DFT results

At the rev-vdW-DF2//r2SCAN+rVV10 level, the reaction Al* + 3 F* + 3 Hacac(g) → Al vacancy + Al(acac)3(g) + 3 HF(g) at a top Al atom (originally bonded to 3 F and 3 O) on (0001) surface of fluorinated α-Al₂O₃, 10.2 F atoms/nm² (restructured surface, 1.37 nm² supercell) (remark: r2SCAN+rVV10 missed its lab check on which materials etch; the starting site has a lower form; the surface has many rebuilt forms, and lower ones may exist) shows a ΔE_overall per atom removed of 3.12 eV.
At the rev-vdW-DF2//r2SCAN+rVV10 level, the reaction Hf* + 4 F* + 4 HBr(g) → Hf vacancy + HfBr4(g) + 4 HF(g) at a top Hf atom (originally bonded to 6 F) on amorphous HfF₄ (a-HfF₄) (surface unit cell of 1.39 nm²) (remark: r2SCAN+rVV10 missed its lab check on which materials etch; one site of one small amorphous model) shows a ΔE_overall per atom removed of 3.10 eV.
At the r2SCAN+rVV10 level, the reaction Al* + 3 F* + CH4(g) → Al vacancy + AlF2(CH3)(g) + HF(g) at a top Al atom (originally bonded to 5 F) on amorphous AlF₃ (a-AlF₃) (surface unit cell of 1.39 nm²) (remark: this method missed its lab check on which materials etch; one site of one small amorphous model) shows a ΔE_overall per atom removed of 6.16 eV.
At the ωB97M-V//r2SCAN+rVV10 level, the etch reaction HfF4(s) + 3 H(Me2amd)(g) → HfF(Me2amd)3(g) + 3 HF(g) (Me2amd = N,N'-dimethylacetamidinate) of bulk HfF4 (C2/c) (remark: only r2SCAN+rVV10 has a lab check's verdict) shows a ΔE_overall per atom removed of 3.86 eV.